## NaH2Se(SeH) (P2_1)
r²SCAN results
formation energy from the elements: -0.33 eV per atom